First-principles data

GFN1-xTB (tight binding) run on ZrPt2SSe5 (P3m1, trigonal), +2.25% uniaxial strain parallel to [0001] (remark: doubtful: it relaxed to a cell whose proportions differ from the given one's by over 8%) finished: electronic density of states near the Fermi level (within about 0.2 eV) = 0.690 states/eV per atom, E(ε) − E(0) = 1.564 meV/atom, uniaxial normal stress (compression negative) = 1.266 GPa
r²SCAN run on TaRh2Ga (I4/mmm, tetragonal) finished: electronic density of states near the Fermi level (within about 0.2 eV) = 0.342 states/eV per atom, avg. Fermi velocity vF = 3.389 10⁵ m/s, c-axis Drude plasma frequency = 4.437 eV, direction-averaged resistivity scaling figure of merit (ρ0λ) = 29.35 10⁻¹⁶ Ω m², (ρλ)_c = 14.75 10⁻¹⁶ Ω m²